{"formula": "gas-phase reaction Al(N(CH3)2)I2 → AlHI2 + CH3NCH2", "xc": "optB88-vdW//PBE0-D3(BJ)", "remark": "the same calculation in ωB97M-V missed its lab check on main-group barriers; the saddle lies below the separated products", "one-step enthalpy of activation, 298 K [kJ/mol]": 144.9}
{"formula": "the gas-phase reaction WBr6 + H2 → WHBr5 + HBr", "xc": "ωB97M(2)//ωB97M-V", "remark": "not checked against measurements", "ΔH‡ (298 K), one step, relative to separated reactants [kJ/mol]": 89.5}
{"formula": "gas-phase reaction ZnH(NEtMe) → ZnH(NHMe) + C2H4", "xc": "r²SCAN-D4//PBE0-D3(BJ)", "remark": "not checked against measurements", "Δ‡H at 298 K (one step) [kJ/mol]": 258.0}
{"formula": "gas-phase reaction Al(dmap)Cl2 → Al(CH3)Cl2 + CH3N(CH3)CH2CHO", "case": "dmap: 1-dimethylamino-2-propoxide", "xc": "ωB97M-V//PBE0-D3(BJ) in PySCF", "remark": "this method missed its lab check on main-group barriers; the saddle lies below the separated products", "one-step enthalpy of activation, 298 K [kJ/mol]": 284.5}
{"formula": "gas-phase reaction SiPh(OMe)3 → SiHPh(OMe)2 + HCHO", "xc": "r²SCAN-D4//PBE0-D3(BJ)", "remark": "not checked against measurements", "Δ‡H at 298 K (one step) [kJ/mol]": 289.7}
{"formula": "gas-phase reaction InMe2(O2CH) → InHMe2 + CO2", "xc": "PBE0-D3(BJ)", "remark": "not checked against measurements", "Δ‡H at 298 K (one step) [kJ/mol]": 139.2, "one-step entropy change on activation at 298 K and 1 bar [J/(mol K)]": 5}
{"formula": "gas-phase reaction SnBr4 + H2O → SnBr3(OH) + HBr", "xc": "CCSD(T)//PBE0-D3(BJ)", "remark": "not checked against measurements; the barrier from the reactants' complex may be much higher", "ΔH‡ (298 K), one step, relative to separated reactants [kJ/mol]": 80.3}
{"formula": "gas-phase reaction InBr3 + HF → InFBr2 + HBr", "xc": "ωB97M(2)//ωB97M-V", "remark": "not checked against measurements; the saddle lies below the separated products; a lower saddle may have been missed; the barrier from the reactants' complex may be much higher", "ΔH‡ (298 K), one step, relative to separated reactants [kJ/mol]": 29.1}
{"formula": "gas-phase abstraction pathway from NbBr5 + CH3 to NbBr4 + CH3Br", "xc": "PW6B95-D3(BJ)//ωB97X-D3(BJ)", "remark": "the same calculation in ωB97M-V missed its lab check on activation energies", "enthalpic barrier at 298 K from infinitely separated reactants along the doublet reaction path [kJ/mol]": -2.2}
{"formula": "gas-phase reaction Si(NHEt)(NMe2)3 → SiH(NMe2)3 + HN=CHMe", "xc": "PBE0-D3(BJ)", "remark": "not checked against measurements", "Δ‡H at 298 K (one step) [kJ/mol]": 308.8, "one-step entropy change on activation at 298 K and 1 bar [J/(mol K)]": -14}
{"formula": "gas-phase reaction Si(NMe2)3(OtBu) → Si(NMe2)3(OH) + Me2C=CH2", "xc": "ωB97M(2)//PBE0-D3(BJ)", "remark": "not checked against measurements", "Δ‡H at 298 K (one step) [kJ/mol]": 240.7}
{"formula": "gas-phase reaction Mo(NMe2)6 + H2O → Mo(NMe2)5(OH) + HNMe2", "xc": "ωB97M(2)//PBE0-D3(BJ)", "remark": "not checked against measurements; the barrier from the reactants' complex may be much higher", "ΔH‡ (298 K), one step, relative to separated reactants [kJ/mol]": 184.8}
{"formula": "gas-phase reaction GeCl3(NiPr2) → GeCl3(NHiPr) + propene", "xc": "ωB97M-V//PBE0-D3(BJ)", "remark": "not checked against measurements", "Δ‡H at 298 K (one step) [kJ/mol]": 280.2, "single-step Gibbs free energy barrier at 298 K and 1 bar [kJ/mol]": 277, "single-step Gibbs free energy barrier at 500 K and 1 bar [kJ/mol]": 276, "single-step Gibbs free energy barrier at 700 K and 1 bar [kJ/mol]": 275}
{"formula": "the gas-phase reaction Y(NMe2)3 + NH3 → Y(NH2)(NMe2)2 + HNMe2", "xc": "ωB97M-V//PBE0-D3(BJ)", "remark": "not checked against measurements; the saddle lies below the separated products; the reactants first form a complex; the barrier from the reactants' complex may be much higher", "ΔH‡ (298 K), one step, relative to separated reactants [kJ/mol]": -55.8, "Gibbs free energy of activation at 298 K and 1 bar (one step, relative to separated reactants) [kJ/mol]": -11, "Gibbs free energy of activation at 500 K and 1 bar (one step, relative to separated reactants) [kJ/mol]": 20, "Gibbs free energy of activation at 700 K and 1 bar (one step, relative to separated reactants) [kJ/mol]": 50}
{"formula": "gas-phase reaction Hf(NHiPr)(NMe2)3 → HfH(NMe2)3 + HN=CMe2", "xc": "CCSD(T)//PBE0-D3(BJ)", "remark": "not checked against measurements; the saddle lies below the separated products", "Δ‡H at 298 K (one step) [kJ/mol]": 149.5}
{"formula": "bimolecular gas-phase addition step SiH4 + WOF4 → W(SiH3)(OH)F4", "xc": "PW6B95-D3(BJ)//ωB97X-D3(BJ)", "remark": "not checked against measurements", "298 K activation enthalpy for the singlet channel measured from the separated-reactant asymptote [kJ/mol]": 202.9}
{"formula": "gas-phase reaction WCl5 + cyclo[OSiH2OSiH2] → W(OSiH2OSiH2Cl)Cl4", "case": "second reactant: a molecular model of a siloxane ring of two Si; surface modeled: silica", "xc": "PBE0-D3(BJ)//ωB97X-D3(BJ)", "remark": "not checked against measurements; strong spin-orbit coupling is left out", "enthalpic barrier at 298 K from infinitely separated reactants along the doublet reaction path [kJ/mol]": -56.9}
{"formula": "gas-phase reaction CoCp(chd) + H2 → CoH(chd) + CpH", "case": "chd: 1,3-cyclohexadiene", "xc": "PBE0-D3(BJ)", "remark": "not checked against measurements; the products need a change of spin; oxidative addition wasn't searched", "ΔH‡ (298 K), one step, relative to separated reactants [kJ/mol]": 192.1, "activation entropy ΔS‡ at 298 K and 1 bar, elementary step, referenced to the isolated reactants [J/(mol K)]": -117}
{"formula": "gas-phase reaction Hf(CH3)2Cp2 + SiF(OH)(OSiH3)2 → Hf(OSiF(OSiH3)2)(CH3)2Cp + CpH", "case": "second reactant: a molecular model of a silanol beside a fluoride; surface modeled: silica", "xc": "PBE0-D3(BJ)//ωB97X-D3(BJ)", "remark": "not checked against measurements; part of the path wasn't followed, so the barrier may be higher", "298 K activation enthalpy for the singlet channel measured from the separated-reactant asymptote [kJ/mol]": 48.1}
{"formula": "the gas-phase reaction cyclo[CH(SiI3)CHCHCHCH] → cyclo[C(SiI2)CHCHCHCH] + HI", "xc": "CCSD(T)//PBE0-D3(BJ)", "remark": "the same calculation in ωB97M-V missed its lab check on main-group barriers", "one-step enthalpy of activation, 298 K [kJ/mol]": 272.6}
{"formula": "gas-phase reaction SiMe3Cl + H2O → SiMe3(OH) + HCl", "xc": "ωB97M(2)//PBE0-D3(BJ)", "remark": "not checked against measurements; the barrier from the reactants' complex may be much higher", "ΔH‡ (298 K), one step, relative to separated reactants [kJ/mol]": 106.2}
{"formula": "gas-phase reaction SiH3(OiPr) → SiH2 + iPrOH", "xc": "PBE0-D3(BJ)", "remark": "not checked against measurements; the saddle lies below the separated products", "Δ‡H at 298 K (one step) [kJ/mol]": 301.0, "one-step entropy change on activation at 298 K and 1 bar [J/(mol K)]": -4}
{"formula": "gas-phase reaction GaCp + H2O → Ga(OH) + CpH", "xc": "CCSD(T)//PBE0-D3(BJ)", "remark": "not checked against measurements; the barrier from the reactants' complex may be much higher", "ΔH‡ (298 K), one step, relative to separated reactants [kJ/mol]": 80.1}
{"formula": "the gas-phase reaction CH3NHCH2CH2N(CH3)CH3 → CH3NHCHCH2 + HN(CH3)2", "xc": "r²SCAN-D4//PBE0-D3(BJ)", "remark": "the same calculation in ωB97M-V missed its lab check on main-group barriers", "one-step enthalpy of activation, 298 K [kJ/mol]": 249.9}